Simulation summary

BaTiO<sub>3</sub> [Amm2], Ba self-interstitial | r2SCAN with HSE06 band edges (remark: By its imaginary polar vibration the perfect crystal would distort at 0 K, and these numbers are for the undistorted form) | relaxation energy (hole capture at charge +1): 0.63 eV | lower bound on the Huang Rhys factor (hole capture at charge +1): 10.6 | classical barrier to nonradiative capture (hole capture at charge +1): 3.26 eV
orthoenstatite-type MgGeO<sub>3</sub>, Ge-on-Mg antisite, site 8c at 0.15 0.12 0.16 | r2SCAN with HSE06 band edges (remark: further charges may be stable) | relaxation energy (hole capture at charge 0): 1.23 eV
CaAl2O4 [P21/c], Ca on Al's site, site 4e at 0.3 0.1 0.89 | r2SCAN with HSE06 band edges | relaxation energy (electron capture at charge 0): 1.58 eV